{"formula": "amorphous oxide of In and Ga in the atomic ratio 1:5", "case": "O atom (bonded to 1 In and 2 Ga; 3.09 Å from the defect) at an O vacancy (charge 0; the missing O was bonded to 4 Ga; nearest metals Ga at 1.9 Å, Ga at 1.9 Å, Ga at 2.4 Å, Ga at 2.8 Å and Ga at 3.1 Å)", "xc": "DFT-r2SCAN", "remark": "not checked against measurements; a learned potential made the glass; includes a lasting rearrangement of the glass; with the core hole its sign may differ", "initial-state ΔBE(O 1s) vs. the O mean in the defect-free film [eV]": -0.40, "initial-state O 1s core-level binding energy shift relative to the same atom in the defect-free structure [eV]": -0.05}
{"formula": "amorphous In-Ga-Zn-O (In:Ga:Zn = 1:2:1)", "case": "O atom (neighbours Ga at 1.93 Å (which has 4 O), Ga at 1.93 Å (4 O), Zn at 1.99 Å (4 O), Zn at 2.20 Å (4 O); 2.36 Å from the defect) at an O vacancy (charge +2; the missing O was bonded to 1 In, 2 Ga and 1 Zn; nearest metals In at 2.2 Å, Ga at 2.3 Å, Ga at 2.3 Å, Zn at 2.4 Å and Ga at 3.2 Å)", "xc": "DFT-r2SCAN", "remark": "not checked against measurements; a learned potential made the glass; includes a lasting rearrangement of the glass; without the cell's charged background, about 0.2 eV higher per unit of positive charge; with the core hole its sign may differ", "initial-state ΔBE(O 1s) vs. the O mean in the defect-free film [eV]": 1.50, "initial-state O 1s core-level binding energy shift relative to the same atom in the defect-free structure [eV]": 0.73}
{"formula": "amorphous In-Ga oxide (In:Ga = 1:1)", "case": "O atom (bonded to 3 In and 1 Ga; 3.95 Å from the defect) at an O vacancy (charge +2; the missing O was bonded to 3 In; nearest metals In at 2.7 Å, In at 2.7 Å, Ga at 2.8 Å, In at 2.9 Å and In at 3.2 Å)", "xc": "DFT-r2SCAN", "remark": "not checked against measurements; a learned potential made the glass; without the cell's charged background, about 0.2 eV higher per unit of positive charge; with the core hole its sign may differ", "initial-state ΔBE(O 1s) vs. the O mean in the defect-free film [eV]": -0.09, "initial-state O 1s core-level binding energy shift relative to the same atom in the defect-free structure [eV]": 0.17}
{"formula": "amorphous In-Ga-Zn oxide (In:Ga:Zn = 5:1:3)", "case": "O atom (bonded to 3 In and 1 Ga; to 2 In and 1 Ga without the defect; 3.03 Å from the defect) at interstitial H (charge -1; as H on metal; nearest metals Zn at 1.7 Å, In at 1.9 Å, Zn at 2.5 Å, Ga at 2.9 Å and In at 3.2 Å)", "xc": "DFT-r2SCAN", "remark": "not checked against measurements; a learned potential made the glass; usually not the lowest form at this charge; without the cell's charged background, about 0.2 eV higher per unit of positive charge; with the core hole its sign may differ", "initial-state ΔBE(O 1s) vs. the O mean in the defect-free film [eV]": 0.15, "initial-state O 1s core-level binding energy shift relative to the same atom in the defect-free structure [eV]": -0.02}
{"formula": "amorphous oxide of Ga and Zn in the atomic ratio 2:1", "case": "O atom (bonded to 3 Ga; 3.26 Å from the defect) at interstitial H (charge -1; as a hydroxyl; nearest metals Ga at 2.4 Å, Ga at 2.6 Å, Ga at 2.8 Å, Ga at 2.9 Å and Ga at 3.1 Å)", "xc": "DFT-r2SCAN", "remark": "not checked against measurements; a learned potential made the glass; metals trap two of the electrons; without the cell's charged background, about 0.2 eV higher per unit of positive charge; with the core hole its sign may differ", "initial-state ΔBE(O 1s) vs. the O mean in the defect-free film [eV]": 0.25, "initial-state O 1s core-level binding energy shift relative to the same atom in the defect-free structure [eV]": 0.17}
{"formula": "amorphous oxide of In and Ga in the atomic ratio 1:2", "case": "O atom (bonded to 1 In and 2 Ga; 2.52 Å from the defect) at interstitial H (charge -1; as a hydroxyl; nearest metals Ga at 2.4 Å, Ga at 2.5 Å, Ga at 2.7 Å, Ga at 2.8 Å and In at 3.2 Å)", "xc": "DFT-r2SCAN", "remark": "not checked against measurements; a learned potential made the glass; it may ionize in a larger cell; metals trap two of the electrons, and in HSE06 such forms are almost never as stable as charge +1; without the cell's charged background, about 0.2 eV higher per unit of positive charge; with the core hole its sign may differ", "initial-state ΔBE(O 1s) vs. the O mean in the defect-free film [eV]": -0.29, "initial-state O 1s core-level binding energy shift relative to the same atom in the defect-free structure [eV]": -0.04}
{"formula": "amorphous In-Ga-Zn-O (In:Ga:Zn = 2:1:3)", "case": "O atom (bonded to 1 In and 2 Ga; 2.64 Å from the defect) at interstitial H (charge +1; as a hydroxyl; nearest metals Zn at 2.3 Å, Ga at 2.5 Å, Ga at 2.6 Å, In at 2.6 Å and In at 2.9 Å)", "xc": "DFT-r2SCAN", "remark": "not checked against measurements; a learned potential made the glass; without the cell's charged background, about 0.2 eV higher per unit of positive charge; with the core hole its sign may differ", "initial-state ΔBE(O 1s) vs. the O mean in the defect-free film [eV]": 0.02, "initial-state O 1s core-level binding energy shift relative to the same atom in the defect-free structure [eV]": 0.14}
{"formula": "amorphous oxide of Ga and Zn in the atomic ratio 1:5", "case": "O atom (bonded to 5 Zn; 3.33 Å from the defect) at interstitial H (charge +1; as a hydroxyl; nearest metals Zn at 2.4 Å, Zn at 2.5 Å, Zn at 2.5 Å, Zn at 2.6 Å and Zn at 2.6 Å)", "xc": "DFT-r2SCAN", "remark": "not checked against measurements; a learned potential made the glass; without the cell's charged background, about 0.2 eV higher per unit of positive charge; with the core hole its sign may differ", "initial-state ΔBE(O 1s) vs. the O mean in the defect-free film [eV]": 0.20, "initial-state O 1s core-level binding energy shift relative to the same atom in the defect-free structure [eV]": 0.18}
{"formula": "amorphous oxide of Ga and Zn in the atomic ratio 5:1", "case": "O atom (bonded to 3 Ga; 1.81 Å from the defect) at an O vacancy (charge +2; the missing O was bonded to 3 Ga; nearest metals Ga at 2.2 Å, Ga at 2.4 Å, Ga at 2.5 Å, Ga at 2.5 Å and Ga at 2.8 Å)", "xc": "DFT-r2SCAN", "remark": "not checked against measurements; a learned potential made the glass; includes a lasting rearrangement of the glass; without the cell's charged background, about 0.2 eV higher per unit of positive charge; with the core hole its sign may differ", "initial-state ΔBE(O 1s) vs. the O mean in the defect-free film [eV]": -0.15, "initial-state O 1s core-level binding energy shift relative to the same atom in the defect-free structure [eV]": -0.64}
{"formula": "amorphous oxide of Ga and Zn in the atomic ratio 1:1", "case": "O atom (bonded to 2 Ga and 1 Zn; 1.60 Å from the defect) at an O vacancy (charge 0; the missing O was bonded to 3 Ga; nearest metals Ga at 1.5 Å, Ga at 1.9 Å, Ga at 2.1 Å, Zn at 3.2 Å and Zn at 3.6 Å)", "xc": "DFT-r2SCAN", "remark": "not checked against measurements; a learned potential made the glass; includes a lasting rearrangement of the glass; with the core hole its sign may differ", "initial-state ΔBE(O 1s) vs. the O mean in the defect-free film [eV]": -0.16, "initial-state O 1s core-level binding energy shift relative to the same atom in the defect-free structure [eV]": -0.07}
{"formula": "amorphous In-Ga-Zn-O (In:Ga:Zn = 5:1:6)", "case": "O atom (bonded to 3 In and 1 Zn; 3.56 Å from the defect) at interstitial H (charge +1; as a hydroxyl; nearest metals Zn at 2.5 Å, Zn at 2.5 Å, Zn at 2.5 Å, Zn at 2.6 Å and Zn at 2.8 Å)", "xc": "DFT-r2SCAN", "remark": "not checked against measurements; a learned potential made the glass; includes a lasting rearrangement of the glass; without the cell's charged background, about 0.2 eV higher per unit of positive charge; with the core hole its sign may differ", "initial-state ΔBE(O 1s) vs. the O mean in the defect-free film [eV]": 0.34, "initial-state O 1s core-level binding energy shift relative to the same atom in the defect-free structure [eV]": 0.03}
{"formula": "amorphous oxide of Ga and Zn in the atomic ratio 1:2", "case": "O atom (of a hydroxyl; neighbours Ga at 1.84 Å (which has 4 O), Ga at 1.88 Å (4 O); H at 0.996 Å; 1.0 Å from the defect) at interstitial H (charge -1; as a hydroxyl; nearest metals Ga at 2.4 Å, Ga at 2.5 Å, Zn at 2.8 Å, Ga at 2.8 Å and Zn at 3.3 Å)", "xc": "DFT-r2SCAN", "remark": "not checked against measurements; a learned potential made the glass; it may ionize in a larger cell; metals trap two of the electrons, and in HSE06 such forms are almost never as stable as charge +1; includes a lasting rearrangement of the glass; without the cell's charged background, about 0.2 eV higher per unit of positive charge; with the core hole its sign may differ", "initial-state ΔBE(O 1s) vs. the O mean in the defect-free film [eV]": 0.95, "initial-state O 1s core-level binding energy shift relative to the same atom in the defect-free structure [eV]": 0.81}
{"formula": "amorphous oxide of In and Zn in the atomic ratio 1:3", "case": "O atom (bonded to 2 In and 2 Zn; 3.74 Å from the defect) at interstitial H (charge -1; as H on metal; nearest metals Zn at 1.6 Å, Zn at 1.7 Å, Zn at 2.0 Å, Zn at 2.6 Å and Zn at 3.4 Å)", "xc": "DFT-r2SCAN", "remark": "not checked against measurements; a learned potential made the glass; usually not the lowest form at this charge; without the cell's charged background, about 0.2 eV higher per unit of positive charge; with the core hole its sign may differ", "initial-state ΔBE(O 1s) vs. the O mean in the defect-free film [eV]": 0.20, "initial-state O 1s core-level binding energy shift relative to the same atom in the defect-free structure [eV]": 0.15}
{"formula": "amorphous InGaZnO4", "case": "O atom (bonded to 3 In and 1 Ga; 3.32 Å from the defect) at an O vacancy holding one H (charge -1; as H on metal; the missing O was bonded to 3 In and 1 Zn; nearest metals In at 1.7 Å, Zn at 1.7 Å, In at 2.1 Å, In at 2.5 Å and Ga at 3.6 Å)", "xc": "DFT-r2SCAN", "remark": "not checked against measurements; a learned potential made the glass; it may ionize in a larger cell; metals trap two of the electrons, and in HSE06 such forms are almost never as stable as charge +1; without the cell's charged background, about 0.2 eV higher per unit of positive charge; with the core hole its sign may differ", "initial-state ΔBE(O 1s) vs. the O mean in the defect-free film [eV]": 0.14, "initial-state O 1s core-level binding energy shift relative to the same atom in the defect-free structure [eV]": -0.12}
{"formula": "amorphous In-Ga-Zn-O (In:Ga:Zn = 3:1:1)", "case": "O atom (bonded to 2 In and 2 Zn; 3.46 Å from the defect) at an O vacancy (charge +2; the missing O was bonded to 2 In and 2 Zn; nearest metals In at 2.0 Å, In at 2.2 Å, Zn at 2.6 Å, Zn at 2.9 Å and Zn at 3.1 Å)", "xc": "DFT-r2SCAN", "remark": "not checked against measurements; a learned potential made the glass; includes a lasting rearrangement of the glass; without the cell's charged background, about 0.2 eV higher per unit of positive charge; with the core hole its sign may differ", "initial-state ΔBE(O 1s) vs. the O mean in the defect-free film [eV]": -0.21, "initial-state O 1s core-level binding energy shift relative to the same atom in the defect-free structure [eV]": 0.23}
{"formula": "amorphous In-Ga-Zn-O (In:Ga:Zn = 10:1:1)", "case": "O atom (bonded to 4 In; 3.54 Å from the defect) at an O vacancy holding two H (charge +2; as one H on metal and a hydroxyl; the missing O was bonded to 2 In and 1 Ga; nearest metals Ga at 1.8 Å, In at 2.0 Å, In at 2.3 Å, In at 3.2 Å and In at 3.5 Å)", "xc": "DFT-r2SCAN", "remark": "not checked against measurements; a learned potential made the glass; without the cell's charged background, about 0.2 eV higher per unit of positive charge; with the core hole its sign may differ", "initial-state ΔBE(O 1s) vs. the O mean in the defect-free film [eV]": 0.30, "initial-state O 1s core-level binding energy shift relative to the same atom in the defect-free structure [eV]": 0.08}
{"formula": "Ga2O3 in the amorphous state", "case": "O atom (bonded to 3 Ga; 3.19 Å from the defect) at an O vacancy holding one H (charge +1; as H on metal; the missing O was bonded to 3 Ga; nearest metals Ga at 1.7 Å, Ga at 1.9 Å, Ga at 2.3 Å, Ga at 3.0 Å and Ga at 3.7 Å)", "xc": "DFT-r2SCAN", "remark": "not checked against measurements; a learned potential made the glass; without the cell's charged background, about 0.2 eV higher per unit of positive charge; with the core hole its sign may differ", "initial-state ΔBE(O 1s) vs. the O mean in the defect-free film [eV]": 0.30, "initial-state O 1s core-level binding energy shift relative to the same atom in the defect-free structure [eV]": 0.11}
{"formula": "amorphous In-Zn oxide (In:Zn = 5:1)", "case": "O atom (bonded to 2 In and 1 Zn; 3.82 Å from the defect) at an O vacancy holding one H (charge -1; as H on metal; the missing O was bonded to 4 In; nearest metals In at 2.0 Å, In at 2.2 Å, In at 2.3 Å, In at 2.4 Å and Zn at 3.3 Å)", "xc": "DFT-r2SCAN", "remark": "not checked against measurements; a learned potential made the glass; it may ionize in a larger cell; metals trap two of the electrons, and in HSE06 such forms are almost never as stable as charge +1; without the cell's charged background, about 0.2 eV higher per unit of positive charge; with the core hole its sign may differ", "initial-state ΔBE(O 1s) vs. the O mean in the defect-free film [eV]": 0.21, "initial-state O 1s core-level binding energy shift relative to the same atom in the defect-free structure [eV]": -0.18}
{"formula": "amorphous In-Ga-Zn-O (In:Ga:Zn = 2:1:2)", "case": "O atom (neighbours Ga at 1.89 Å (which has 5 O), Zn at 1.90 Å (4 O), Zn at 1.91 Å (5 O); 3.95 Å from the defect) at an O vacancy (charge 0; the missing O was bonded to 1 In and 3 Zn; nearest metals Zn at 1.5 Å, In at 1.9 Å, Zn at 2.3 Å, Zn at 2.5 Å and Zn at 3.7 Å)", "xc": "DFT-r2SCAN", "remark": "not checked against measurements; a learned potential made the glass; with the core hole its sign may differ", "initial-state ΔBE(O 1s) vs. the O mean in the defect-free film [eV]": -0.49, "initial-state O 1s core-level binding energy shift relative to the same atom in the defect-free structure [eV]": -0.50}
{"formula": "amorphous oxide of In and Zn in the atomic ratio 2:1", "case": "O atom (neighbours Zn at 2.08 Å (which has 5 O), In at 2.11 Å (6 O), In at 2.11 Å (5 O), In at 2.50 Å (6 O)), pristine structure from quench run 5", "xc": "DFT-r2SCAN", "remark": "not checked against measurements; a learned potential made the glass", "initial-state ΔBE(O 1s) vs. the O mean in the defect-free film [eV]": -0.06}
{"formula": "amorphous In-Ga-Zn-O (In:Ga:Zn = 1:1:2)", "case": "O atom (bonded to 1 In, 1 Ga and 2 Zn; 3.27 Å from the defect) at an O vacancy (charge 0; the missing O was bonded to 1 Ga and 2 Zn; nearest metals Zn at 1.6 Å, Ga at 1.6 Å, Zn at 2.1 Å, Zn at 3.3 Å and Ga at 3.3 Å)", "xc": "DFT-r2SCAN", "remark": "not checked against measurements; a learned potential made the glass; includes a lasting rearrangement of the glass; with the core hole its sign may differ", "initial-state ΔBE(O 1s) vs. the O mean in the defect-free film [eV]": -0.15, "initial-state O 1s core-level binding energy shift relative to the same atom in the defect-free structure [eV]": -0.05}
{"formula": "amorphous In-Ga-Zn-O (In:Ga:Zn = 2:3:1)", "case": "O atom (bonded to 2 In, 1 Ga and 1 Zn; 3.36 Å from the defect) at interstitial H (charge -1; as H on metal; nearest metals In at 1.8 Å, Ga at 1.9 Å, In at 2.5 Å, Zn at 2.6 Å and In at 3.2 Å)", "xc": "DFT-r2SCAN", "remark": "not checked against measurements; a learned potential made the glass; usually not the lowest form at this charge; without the cell's charged background, about 0.2 eV higher per unit of positive charge; with the core hole its sign may differ", "initial-state ΔBE(O 1s) vs. the O mean in the defect-free film [eV]": 0.78, "initial-state O 1s core-level binding energy shift relative to the same atom in the defect-free structure [eV]": 0.31}
{"formula": "amorphous In-Ga-Zn-O (In:Ga:Zn = 1:3:6)", "case": "O atom (bonded to 1 Ga and 2 Zn; 3.47 Å from the defect) at an O vacancy holding one H (charge -1; as H on metal; the missing O was bonded to 1 Ga and 3 Zn; nearest metals Zn at 1.7 Å, Ga at 1.8 Å, Zn at 2.1 Å, Zn at 2.1 Å and Ga at 3.4 Å)", "xc": "DFT-r2SCAN", "remark": "not checked against measurements; a learned potential made the glass; it may ionize in a larger cell; metals trap two of the electrons, and in HSE06 such forms are almost never as stable as charge +1; without the cell's charged background, about 0.2 eV higher per unit of positive charge; with the core hole its sign may differ", "initial-state ΔBE(O 1s) vs. the O mean in the defect-free film [eV]": -0.15, "initial-state O 1s core-level binding energy shift relative to the same atom in the defect-free structure [eV]": -0.35}
{"formula": "amorphous oxide of In and Zn in the atomic ratio 1:2", "case": "O atom (bonded to 2 In and 2 Zn; 3.45 Å from the defect) at interstitial H (charge +1; as a hydroxyl; nearest metals Zn at 2.2 Å, Zn at 2.5 Å, In at 2.6 Å, In at 2.6 Å and In at 2.8 Å)", "xc": "DFT-r2SCAN", "remark": "not checked against measurements; a learned potential made the glass; without the cell's charged background, about 0.2 eV higher per unit of positive charge; with the core hole its sign may differ", "initial-state ΔBE(O 1s) vs. the O mean in the defect-free film [eV]": 0.33, "initial-state O 1s core-level binding energy shift relative to the same atom in the defect-free structure [eV]": 0.06}